Computed values

EAM (force field) gives hexagonal Ti₂FeAl₃ (P6₃/mmc) (remark: doubtful: it relaxed to a cell whose proportions differ from the given one's by over 8%) a volume of 15.9 Å³/atom.
r²SCAN+rVV10 predicts that the (110) tetragonal RhCo surface (I4₁/amd) (t_film = 7.7 Å) has a net moment of 1.57 μB/atom.
HSE predicts that a neutral vacancy on the Ga sublattice in trigonal RbGaBiH (P3m1) (cell size N_atoms = 36) has a calculated gap between filled and empty levels of 0.000 eV.
PET-OMAD-S (machine-learned potential) gives MoPd8 (I4/mmm) an elastic constant C44 of 95.79 GPa, a Poisson's ratio (Hill average) of 0.345, a longitudinal speed of sound in a polycrystal of 5.015 km/s, a transverse speed of sound in a polycrystal of 2.441 km/s and an elastic Debye temperature of 334.7 K.
HISS predicts that the (110) cubic YScAuAg surface (F4̄3m) (t_film = 9.8 Å) has a density of states within about 0.2 eV of the Fermi level of 0.623 states/eV per atom.
r²SCAN+SOC gives the (100) tetragonal La₄SnSe₃ surface (I4/mmm) (t_film = 15.4 Å) a work function of 2.75 eV.
rVV10 predicts that Sb substituting for Nb (site 1 of 2) in Nb3S4 (P-3m1) (1 in 12) has a density of states within about 0.4 eV of the Fermi level of 0.407 states/eV per atom.
r²SCAN gives the (110) tetragonal Sc₅CoAg₄ surface (P4/mmm) (t_film = 9.2 Å) a work function of 3.57 eV.
DFT-LDA gives an atomically thin sheet of orthorhombic ordered In₀.₅Ga₀.₅Se (Pmma) (1 layer thick) a calculated band gap of 1.45 eV.
GGA-PBEsol gives tetragonal Ca₆ZnGa (I4/mmm) a volume of 31.8 Å³/atom.
r²SCAN predicts that Ga-site Hg in rhombohedral GaAl₅Sb₆ (R3) (1 out of 4) has a calculated widest gap near the Fermi level of 1.063 eV and a calculated gap between filled and empty levels of 0.000 eV.
r²SCAN gives a neutral Cu-on-Al antisite in RhPdCuAl (F-43m) (32-atom cell) a mean outward shift of the defect site's first shell of neighbours of 0.019 Å and a largest shift of a host atom of 0.028 Å.